Calculated properties

Task: estimate the GFN1-xTB (tight binding) result for GaAl2PAs2 (Cm) (-2.25% biaxial strain in (001), no Poisson relaxation).
Answer: energy relative to the unstrained cell 11.36 meV/atom and mean in-plane stress, positive in tension -3.876 GPa